First-principles data

TlGaSe2 (I4/mcm)
functional: DFT (PBEsol)
ΔE_f: -0.53 eV atom⁻¹

Ge2Sb2S5 (#8)
functional: PET-OMat-S (machine-learned potential)
ΔE_f: -0.21 eV atom⁻¹

Co4HfZrSi4 (#12)
functional: DFT (PBE)
ΔE_f: -0.77 eV atom⁻¹

GeSb2SeTe3 (#160)
functional: vdW-DF-cx
ΔE_f: -0.15 eV atom⁻¹

PbSiGe18 (#6)
functional: PET-MAD-S 1.6 (machine-learned potential)
ΔE_f: 0.05 eV atom⁻¹

GeSi2N4 (P21/m)
functional: MS2
remark: doubtful: it includes the strain energy of another functional's geometry
ΔE_f: -0.80 eV atom⁻¹

VW2Si6 (#69)
functional: WC
remark: doubtful: it includes the strain energy of another functional's geometry
ΔE_f: -0.45 eV atom⁻¹

Rb2AgInBr3Cl3 (#42)
functional: SCAN
remark: doubtful: it includes the strain energy of another functional's geometry
ΔE_f: -1.50 eV atom⁻¹

Zr4CN3 (#221)
functional: AM05
ΔE_f: -1.83 eV atom⁻¹

LaI3 (R-3)
functional: SevenNet-l3i5+D3(BJ) (machine-learned potential)
ΔE_f: -1.83 eV atom⁻¹
experiment: LaI3 (Cmcm): formation enthalpy = -664 kJ/mol (298 K)

GeSiO4 (F222)
functional: SevenNet-l3i5+D3(BJ) (machine-learned potential)
ΔE_f: -2.19 eV atom⁻¹

In2Ga2AsSb3 (#38)
functional: MACE-MPA-0 (machine-learned potential)
ΔE_f: -0.15 eV atom⁻¹

In6Ga2Se5S3 (Pm)
functional: PET-OMat-S+D3(BJ) (machine-learned potential)
ΔE_f: -0.53 eV atom⁻¹

ZrTiSi4 (#22)
functional: DFT (r2SCAN)
remark: doubtful: it includes the strain energy of another functional's geometry
ΔE_f: -0.48 eV atom⁻¹

cadmium tin arsenide (CdSnAs2) (#166)
functional: DFT (PBEsol)
ΔE_f: -0.01 eV atom⁻¹
experiment: CdSnAs2 (I-42d): formation enthalpy = -60.7 kJ/mol

CuAgZn4In2Se8 (Amm2)
functional: DFT (PBEsol)
ΔE_f: -0.52 eV atom⁻¹

NaLiBa6N2 (P-6m2)
functional: PET-OMAD-S (machine-learned potential)
ΔE_f: -0.31 eV atom⁻¹

CuSnO2 (#99)
functional: SevenNet-0 (machine-learned potential)
remark: doubtful: it includes the strain energy of another functional's geometry
ΔE_f: -0.90 eV atom⁻¹

Bi3SbSe3Te3 (Cm)
functional: PET-OMat-S (machine-learned potential)
remark: doubtful: it includes the strain energy of another functional's geometry
ΔE_f: -0.27 eV atom⁻¹

CoCuAl2 (#123)
functional: DFT (PBE)
ΔE_f: -0.41 eV atom⁻¹

HfZrO4 (Pban)
functional: DFT (PBE)
ΔE_f: -3.45 eV atom⁻¹

Sr3Li (#225)
functional: PET-OMAD-S (machine-learned potential)
ΔE_f: 0.09 eV atom⁻¹

B1 silver chloride
functional: DFT-LDA
remark: doubtful: it includes the strain energy of another functional's geometry
ΔE_f: -0.49 eV atom⁻¹
experiment: formation enthalpy = -127 kJ/mol, or -0.6581 eV/atom (298.15 K)

monoclinic GaAlO3 (C2/m)
functional: DFT (PBEsol)
ΔE_f: -2.55 eV atom⁻¹

YScIn2N4 (#166)
functional: DFT (PBEsol)
ΔE_f: -0.90 eV atom⁻¹

ScInN2 (#12)
functional: DFT (PBE)
remark: doubtful: it includes the strain energy of another functional's geometry
ΔE_f: -0.78 eV atom⁻¹

Ge4TeSe3, sheet
functional: PET-OMAD-S (machine-learned potential)
ΔE_f: -0.12 eV atom⁻¹

TiNiSi (#189)
functional: WC
remark: doubtful: it includes the strain energy of another functional's geometry
ΔE_f: -0.74 eV atom⁻¹

RbScO2 (#194)
functional: DFT (r2SCAN)
remark: doubtful: it includes the strain energy of another functional's geometry
ΔE_f: -2.94 eV atom⁻¹

W4Ta3Mo (Pm)
functional: DFT (PBEsol)
ΔE_f: 0.09 eV atom⁻¹

PtS2 (P-3m1), sheet, 1 layer
functional: PBE+D3(BJ)
ΔE_f: -0.33 eV atom⁻¹

TaWMo3 (#8)
functional: DFT (r2SCAN)
remark: doubtful: it includes the strain energy of another functional's geometry
ΔE_f: -0.07 eV atom⁻¹